Calculated properties

DFT-r2SCAN gives Mg2InSbO6 in R3 an in-plane (ab) electron effective mass of 0.34 m₀ and a m_e* along c of 0.33 m₀.
r²SCAN+U+rVV10 predicts that CsRb₂Mn₃Cl₉ in R3̄m has an in-plane (ab) electron effective mass of 4.2 m₀.
r²SCAN+U predicts that LaMnF₅ in C2/c has a m_e* along c of 20 m₀.
r²SCAN+rVV10 gives UOI₃ in C2/m a b-axis electron effective mass of 14 m₀ and a conduction-band effective mass at 5° from the a axis of 48 m₀.
r²SCAN+U predicts that PbCoPaO₅ in C2/c has a m_e* at 2° from c of 16 m₀.
r²SCAN+rVV10 gives Rb₃Tl₂Br₅ in C2/m a b-axis electron effective mass of 0.39 m₀, a conduction-band effective mass at 4° from the a axis of 1.9 m₀ and an electron effective mass m_e* at 4° from the (001) normal of 9.8 m₀.
r²SCAN+rVV10 gives Ba₂CuAsO in P2₁/m a b-axis electron effective mass of 0.35 m₀, a m_e* at 2° from [101] of 0.72 m₀ and a m_e* at 12° from [101̄] of 1.7 m₀.
r²SCAN+rVV10 gives C₇H₆N₂S in P2₁/m a m_e* at 28° from [101̄] of 5.2 m₀, a b-axis electron effective mass of 9.2 m₀ and a m_e* along [101] of 14 m₀.
r²SCAN+rVV10 gives CsTb₂Ag₃Se₅ in Cmcm a b-axis electron effective mass of 0.20 m₀, an electron effective mass along the a axis of 0.25 m₀ and a m_e* along c of 0.30 m₀.
r²SCAN+rVV10 predicts that Rb3KNp2Se6 in C2/m has a b-axis electron effective mass of 6.5 m₀.
DFT-r2SCAN gives Pb₃Zr₂TiO₉ in Cm an electron effective mass along the a axis of 0.82 m₀, a b-axis electron effective mass of 1.8 m₀ and a m_e* along c of 20 m₀.
r²SCAN+rVV10 predicts that Zn₂AuGaTe₄ in I4̄2m has an in-plane (ab) electron effective mass of 0.077 m₀ and a m_e* along c of 0.081 m₀.
r²SCAN+rVV10 gives ZnMn₂O₈ in P3̄ an in-plane (ab) electron effective mass of 2.0 m₀ and a m_e* along c of 2.1 m₀.
r²SCAN+rVV10 gives Ba5Bi3F in I4/mcm an in-plane (ab) electron effective mass of 0.34 m₀ and a m_e* along c of 0.73 m₀.
r²SCAN+rVV10 gives TlOBr in Pmmn an electron effective mass along the a axis of 0.18 m₀, a m_e* along c of 0.23 m₀ and a b-axis electron effective mass of 0.24 m₀.
r²SCAN+rVV10 predicts that Sn₂P₂S₆ in R3̄ has an in-plane (ab) electron effective mass of 0.65 m₀.
DFT-r2SCAN gives Y2GeS5 in P21/c a b-axis electron effective mass of 0.71 m₀, a m_e* (2° from a*) of 1.2 m₀ and a m_e* at 2° from c of 2.5 m₀.
DFT-r2SCAN predicts that RbY(SeO3)Cl2 in P-1 has a conduction-band effective mass at 3° to the b direction of 3.6 m₀ and a conduction-band effective mass at 4° from the a axis of 4.5 m₀.
r²SCAN+rVV10 predicts that MgZnTe₂ in Pna2₁ has a m_e* along c of 0.15 m₀, a b-axis electron effective mass of 0.18 m₀ and an electron effective mass along the a axis of 0.19 m₀.
DFT-r2SCAN gives CsBiO₂ in C2/c a b-axis electron effective mass of 0.90 m₀, a m_e* at 6° from c of 0.92 m₀ and a m_e* (6° from a*) of 1.6 m₀.
DFT-r2SCAN predicts that Ba2BiPdO6 in C2/m has an electron effective mass m_e* at 8° from the (001) normal of 5.8 m₀, a b-axis electron effective mass of 7.6 m₀ and a conduction-band effective mass at 8° from the a axis of 16 m₀.
r²SCAN+rVV10 predicts that Zn₂HfCl₈ in C2/m has a b-axis electron effective mass of 3.5 m₀ and a conduction-band effective mass at 4° from the a axis of 32 m₀.
r²SCAN+rVV10 gives Gd(C2O4)Cl·3H2O in P21/c a m_e* along c of 2.8 m₀ and a b-axis electron effective mass of 31 m₀.
DFT-r2SCAN gives K₂PtO₃ in P6₃/mcm an in-plane (ab) electron effective mass of 7.1 m₀ and a m_e* along c of 1.2 m₀.
DFT-r2SCAN predicts that Sb2(SO4)3 in R-3 has an in-plane (ab) electron effective mass of 2.9 m₀ and a m_e* along c of 2.6 m₀.
r²SCAN+rVV10 gives Na5CeS4 in Immm an electron effective mass along the a axis of 6.9 m₀ and a b-axis electron effective mass of 19 m₀.
r²SCAN+rVV10 gives C₁₅H₁₀MnO₇ in C2/c a b-axis electron effective mass of 2.5 m₀, a m_e* at 4° from c of 4.7 m₀ and a m_e* (4° from a*) of 17 m₀.
r²SCAN+rVV10 predicts that C₅H₉N₃O₂ in P2₁/c has an electron effective mass along the a axis of 1.0 m₀, a b-axis electron effective mass of 3.1 m₀ and an effective mass of electrons along the ab-plane normal of 33 m₀.
r²SCAN+rVV10 gives Sr5Bi3N in I4/mcm an in-plane (ab) electron effective mass of 0.45 m₀ and a m_e* along c of 2.3 m₀.
r²SCAN+rVV10 gives C₆H₇ClO₄S in P2₁2₁2₁ an electron effective mass along the a axis of 3.9 m₀, a b-axis electron effective mass of 6.5 m₀ and a m_e* along c of 7.3 m₀.
DFT-r2SCAN predicts that Cs₃Y(BO₃)₂ in P3̄m1 has an in-plane (ab) electron effective mass of 0.74 m₀ and a m_e* along c of 0.50 m₀.
r²SCAN+rVV10 gives Rb₂Ag₂ThTe₄ in C2/m a b-axis electron effective mass of 0.42 m₀, a m_e* at 2° from c of 0.51 m₀ and a m_e* (2° from a*) of 3.0 m₀.